Calculated properties

## trigonal Zr3SSeTe4 (P3m1, #156), +1% biaxial strain in the (0001) plane
DFT (LDA) results
volume: 26.4 Å³ per atom

## hexagonal InNb4C2Se (P-6m2, #187)
DFT (r2SCAN) results
volume: 15.3 Å³ per atom

## cubic HfPtNiAl intermetallic (F-43m, #216)
DFT (PBEsol) results
volume: 15.1 Å³ per atom

## tetragonal Na2RbSbO4 (I-42m, #121), +1% biaxial strain in the (001) plane
MACE-MPA-0+D3(BJ) (machine-learned potential) results
volume: 17.2 Å³ per atom